Task: estimate the r²SCAN result for neutral Pb_S in Ta3PbS6 (P63/mcm) (40-atom simulation cell).
Answer: mean outward relaxation of the nearest neighbours around the defect 0.101 Å and max. displacement of host atoms 0.373 Å

Task: estimate the GGA-PBEsol result for neutral Vac_S in GdTlS2 (R-3m) (28-atom simulation cell).
Answer: mean outward relaxation of the nearest neighbours around the defect 0.151 Å and max. displacement of host atoms 0.245 Å

Task: estimate the r²SCAN result for neutral Vac_Sb in Au5AgSb (P4/mmm) (28-atom simulation cell).
Answer: mean outward relaxation of the nearest neighbours around the defect -0.108 Å and max. displacement of host atoms 0.110 Å

Task: estimate the r²SCAN+rVV10 result for neutral Se_W (site 1 of 3) in W3ReS4Se4 (Pmm2) (24-atom simulation cell).
Answer: mean outward relaxation of the nearest neighbours around the defect 0.179 Å and max. displacement of host atoms 0.463 Å

Task: estimate the r²SCAN result for neutral Vac_Si (site 1 of 2) in TiSi3C4 (Amm2) (64-atom simulation cell).
Answer: mean outward relaxation of the nearest neighbours around the defect -0.782 Å and max. displacement of host atoms 2.353 Å

Task: estimate the HSE result for neutral Vac_Ba (site 1 of 2) in Ba2F2BrI (P4mm) (24-atom simulation cell).
Answer: mean outward relaxation of the nearest neighbours around the defect 0.239 Å and max. displacement of host atoms 2.369 Å

Q: What does GGA-PBEsol give for neutral Vac_Al (14-fold site) in Fe2PtAl3 (P4/mmm) (24-atom simulation cell)?
A: The mean outward relaxation of the nearest neighbours around the defect is -0.050 Å and the max. displacement of host atoms is 0.232 Å.

Q: What does r²SCAN give for a neutral Sc-on-Zn antisite in ScZnCrO4 (Imma) (28-atom cell)?
A: The mean outward relaxation of the nearest neighbours around the defect is -0.001 Å and the max. displacement of host atoms is 0.047 Å.

Task: estimate the r²SCAN result for neutral Ga_Al in ordered In0.5Ga0.25Al0.25As (I-42m) (40-atom simulation cell).
Answer: mean outward relaxation of the nearest neighbours around the defect 0.003 Å and max. displacement of host atoms 0.005 Å

Q: What does r²SCAN give for a neutral Zr vacancy in ZnZr (Pm-3m) (32-atom cell)?
A: The mean outward relaxation of the nearest neighbours around the defect is -0.081 Å and the max. displacement of host atoms is 0.081 Å.

Task: estimate the r²SCAN result for neutral Vac_Au (4-fold site) in YAu2GaAl (P4/nmm) (30-atom simulation cell).
Answer: mean outward relaxation of the nearest neighbours around the defect -0.254 Å and max. displacement of host atoms 0.257 Å

Task: estimate the HSE result for neutral Vac_O (site 4 of 6) in MgCdZn4O6 (Pm) (24-atom simulation cell).
Answer: mean outward relaxation of the nearest neighbours around the defect -0.151 Å and max. displacement of host atoms 0.343 Å

Q: What does r²SCAN give for neutral Nb_Pd (site 1 of 5) in NbPd14Al (P4/mmm) (32-atom simulation cell)?
A: The mean outward relaxation of the nearest neighbours around the defect is -0.036 Å and the max. displacement of host atoms is 0.047 Å.

Task: estimate the r²SCAN result for neutral Vac_Pd (site 2 of 4) in YNb2Pd9 (P4/mmm) (24-atom simulation cell).
Answer: mean outward relaxation of the nearest neighbours around the defect -0.049 Å and max. displacement of host atoms 0.096 Å

Q: What does r²SCAN+D3(BJ) give for neutral Vac_Se (site 1 of 4) in HfSn3S4Se4 (P3m1) (36-atom simulation cell)?
A: The mean outward relaxation of the nearest neighbours around the defect is 0.047 Å and the max. displacement of host atoms is 0.610 Å.

Q: What does r²SCAN give for neutral Vac_Zr (site 4 of 4) in HfZr5N3 (Cmmm) (36-atom simulation cell)?
A: The mean outward relaxation of the nearest neighbours around the defect is 0.045 Å and the max. displacement of host atoms is 0.184 Å.